Q: What does r²SCAN give for the (11-20) surface of BaSrNCl (space group R3m) (7.9 Å film)?
A: The surface energy is 0.57 J/m².